Calculated properties

PBEsol ΔSCF on r2SCAN+rVV10 geometries run on hydroxylated wurtzite ZnO(0001) surface with 5.6 OH per nm² in bridge sites, surface Zn atom (bonded to 3 O; 1.5 Å below the adsorbate-free surface's top heavy atom) beside intact adsorbed MoF6, coverage 0.92 per nm² (remark: its lab check passed, but had no case like this; the slab has an unscreened polarization field; partly dissociated, with a bond stretched by over 18%; the slab's own field lowers the top's lines by roughly 0.2 eV against the substrate's; a bond of the surface opens) finished: Zn 2p3/2 core-level shift with respect to the substrate line = 0.95 eV